formula & symmetry & case & theory & result & expt. \\
\hline
hexagonal Sb$_{2}$Te & P$\bar{3}$m1 & -0.8% uniaxial strain along [1-100] & r2SCAN+D3(BJ) & D(E) averaged from about 0.2 eV below to about 0.2 eV above E$_{F}$ 0.073 states/eV per atom; strain energy E$_{s}$ 0.318 meV per atom; σ (uniaxial, tension positive) -0.379 GPa & - \\
Cs2KRhH6 & Fm-3m & - & MACE-MPA-0 (machine-learned potential) & compression modulus 29 GPa & - \\
beta-gallium oxide & - & +3% biaxial strain in the (010) plane & DFT-r2SCAN & strain energy E$_{s}$ 21.39 meV per atom; avg. in-plane stress (+ = tension) 10.50 GPa & - \\
SiO$_{2}$ (silica) & I$\bar{4}$ & - & DFT-PBEsol & formation enthalpy -2.9 eV/atom & SiO2 (phase not stated): formation enthalpy = -910.9 kJ/mol (298.15 K, solid) \\